DFT results

Li₂Cd₂Ag (P4/m), 1:1 superlattice by r²SCAN (remark: doubtful) => mean distance to the nearest neighbour 2.845 Å, lattice constant a 6.846 Å, mean distance from Li to its 12 nearest neighbours 2.928 Å